First-principles data

| formula | system | method | remark | valence-band maximum relative to that of the wurtzite phase, aligned at the anions [eV] | CBM relative to wurtzite CBM (aligned at the anions) [eV] |
|---|---|---|---|---|---|
| Be+Ge co-substituted GaN in the zinc blende structure (cation site fractions: Be 12.5%, Ge 12.5%) | fully relaxed, single Ga36Be6Ge6N48 SQS | HSE06 on r2SCAN+rVV10 geometries | not checked against measurements | -0.31 | -0.06 |